1. ScSeS in C2/m: PBEsol (remark: without LO-TO splitting) top zone-centre optical mode 322 cm⁻¹
2. In3P2As in Pmn2_1: MACE-MPA-0 (machine-learned potential) (remark: without LO-TO splitting) top zone-centre optical mode 322 cm⁻¹
3. Mo3TaTi in Fmm2: PET-MAD-S 1.6 (machine-learned potential) (remark: without LO-TO splitting) top zone-centre optical mode 225 cm⁻¹
4. Au2SeCl2 in P-1: PBEsol (remark: without LO-TO splitting) top zone-centre optical mode 289 cm⁻¹
5. In6P2As3Sb in P2/m: PBEsol (remark: without LO-TO splitting) top zone-centre optical mode 211 cm⁻¹
6. Cs2BaCd2O4 in C2/m: PBEsol (remark: without LO-TO splitting) top zone-centre optical mode 478 cm⁻¹
7. KCd2F5 in Immm: SevenNet-0 (machine-learned potential) (remark: without LO-TO splitting) top zone-centre optical mode 412 cm⁻¹
8. AgPdPt2Mg4 in R-3m: PET-OMat-S (machine-learned potential) (remark: without LO-TO splitting) top zone-centre optical mode 282 cm⁻¹
9. Pb2Mg2Se3Te in P1: PET-MAD-S 1.6 (machine-learned potential) (remark: without LO-TO splitting) top zone-centre optical mode 243 cm⁻¹
10. RbAu2AsS4 in I222: GAM (remark: without LO-TO splitting) top zone-centre optical mode 394 cm⁻¹
11. In2Pd4Ti3 in P-3m1: MACE-MPA-0 (machine-learned potential) (remark: without LO-TO splitting) top zone-centre optical mode 176 cm⁻¹
12. Al2Mo4WTa in R-3m: EAM (force field) (remark: without LO-TO splitting) top zone-centre optical mode 271 cm⁻¹
13. Hg2NaKBr6 in R-3: PBEsol (remark: without LO-TO splitting) top zone-centre optical mode 158 cm⁻¹
14. GaAu2BaSi in P4/nmm: MACE-MPA-0 (machine-learned potential) (remark: without LO-TO splitting) top zone-centre optical mode 246 cm⁻¹
15. Ir2Co4Pt in Imm2: PET-OMat-S (machine-learned potential) (remark: without LO-TO splitting) top zone-centre optical mode 229 cm⁻¹
16. Zn2AuNi3 in P4/mmm: PBEsol (remark: without LO-TO splitting) top zone-centre optical mode 255 cm⁻¹